compound, space group, case, method, result
ordered ZnS₀.₈Te₀.₂, R3m, -, SevenNet-0+D3(BJ) (machine-learned potential), C44 15.63 GPa; VRH Poisson's ratio 0.365; aggregate compressional wave velocity V_P 4.564 km/s; transverse elastic wave velocity in the polycrystal 2.106 km/s; Debye temperature from elastic constants 255.5 K
LuBrI2, P21/m, +1.5% biaxial strain in the (010) plane, rVV10, total energy per atom referenced to zero strain 1.207 meV atom⁻¹; average of the two in-plane principal stresses (tension taken as positive) 0.358 GPa